We ran DFT (PBEsol) on the Hf2PbSrO6 (100) surface (No. 121) (thickness t = 11.4 Å) and found that its average nearest-neighbor distance is 2.115 Å, its height difference between the highest and lowest nuclei in the film is 10.55 Å and its minimum nearest-neighbour distance is 1.935 Å.
When the (001) surface of karrooite (MgTi2O5) (Cmcm) (15.0 Å film) is calculated with DFT (PBEsol), the average nearest-neighbor distance is 1.857 Å, the height difference between the highest and lowest nuclei in the film is 13.96 Å and the minimum nearest-neighbour distance is 1.679 Å.
When the RhRu2 (001) surface (No. 63) (thickness t = 8.5 Å) is calculated with DFT (PBEsol), the average nearest-neighbor distance is 2.574 Å, the height difference between the highest and lowest nuclei in the film is 6.375 Å and the minimum nearest-neighbour distance is 2.558 Å.
When a (010) film of AuSe (about 8 Å thick, with Ag for the outermost Au) is calculated with DFT (PBEsol), the average nearest-neighbor distance is 2.485 Å, the thickness t measured between outermost atomic centres is 5.992 Å and the minimum distance d_min from a substitution site to any atom in the rest of the slab is 2.514 Å.
We ran PBE+D3(BJ) on a 2D sheet of CdI2-type SnSe2 (1 monolayer) and found that its average nearest-neighbor distance is 2.724 Å, its thickness t measured between outermost atomic centres is 3.199 Å and its a is 3.819 Å.
When the Bi2O2Te (101) surface (No. 139) (thickness t = 7.6 Å) is calculated with DFT (r2SCAN), the average nearest-neighbor distance is 2.343 Å, the height difference between the highest and lowest nuclei in the film is 5.894 Å and the minimum nearest-neighbour distance is 2.138 Å.
When the GaAgSeTe (010) surface (No. 8) (thickness t = 4.0 Å) is calculated with DFT (PBEsol), the average nearest-neighbor distance is 2.534 Å, the height difference between the highest and lowest nuclei in the film is 4.588 Å and the minimum nearest-neighbour distance is 2.438 Å.
We ran DFT (PBE) on the In2PSb (11-20) surface (No. 160) (thickness t = 8.9 Å) and found that its average nearest-neighbor distance is 2.643 Å, its height difference between the highest and lowest nuclei in the film is 7.787 Å and its minimum nearest-neighbour distance is 2.559 Å.